DFT results

When KMoCl6 (Cm) is calculated with HSE06, the magnitude of the largest Mo magnetic moment within atomic spheres is 0.69 μ_B.